First-principles data

Ga6NAs5 (P3m1)
functional: r²SCAN
heat of formation: -0.31 eV atom⁻¹

Ba3FeRuO8 (R3m)
functional: r²SCAN
heat of formation: -2.14 eV atom⁻¹